Computed values

formula	space group	expt.	method	result
ZnNi(CN)2	P3m1	-	HSE	calculated least direct gap 0.53 eV
SrCa2H4Te	P4mm	-	HSE	calculated least direct gap 2.34 eV
LiBF4	R3	-	r²SCAN	calculated least direct gap 9.05 eV
K2MnF6	P-3m1	-	r2SCAN+U	calculated least direct gap 4.02 eV
CsScSe2	P63/mmc	-	HSE	calculated least direct gap 2.99 eV
KTl4CuS3	Cm	-	r2SCAN+rVV10	calculated least direct gap 1.22 eV
IBrCl2	P-1	-	r2SCAN+D4	calculated least direct gap 1.78 eV
Rb2SbCl6	P4/mmm	-	HSE	calculated least direct gap 0.56 eV
Na2PbBr4	Fd-3m	-	r2SCAN+rVV10	calculated least direct gap 3.63 eV
TaSiCl8	P-1	-	r2SCAN+rVV10	calculated least direct gap 1.56 eV
LiTl2RhCl6	P-3m1	-	HSE	calculated least direct gap 3.15 eV
BaTiF6	R-3m	-	r2SCAN+U	calculated least direct gap 5.26 eV
CsBF4	I41/amd	-	HSE	calculated least direct gap 10.20 eV
SrB2O4	C2/c	-	r2SCAN+rVV10	calculated least direct gap 5.73 eV
Ge2SiO6	C2/m	-	HSE	calculated least direct gap 4.61 eV
NaTaF6	I4/m	-	r2SCAN0	calculated least direct gap 10.06 eV; density 3.72 g/cm³; energy above competing phases -72 meV/atom
CoO(OH)	P63mc	-	r2SCAN+rVV10	calculated least direct gap 1.83 eV
BiAuOI2	Cmme	-	HSE	calculated least direct gap 0.50 eV
CoFeF6	R-3	-	HSE	calculated least direct gap 4.12 eV; density 3.55 g/cm³
Ruddlesden-Popper Ba2ZrO4	-	-	HSE	calculated least direct gap 4.81 eV; density 6.07 g/cm³; energy above competing phases -10 meV/atom
CuCrF6	P-31c	-	r2SCAN+U	calculated least direct gap 0.40 eV
TaOI2	C2/m	-	HSE	calculated least direct gap 1.87 eV
LiAlTiO4	Imma	-	r²SCAN	calculated least direct gap 3.10 eV
Li2SiF6	P-31m	Li2SiF6 (hexagonal, P321): density = 2.8 g/cm³	r2SCAN0	calculated least direct gap 12.96 eV; density 3.26 g/cm³; energy above competing phases 28 meV/atom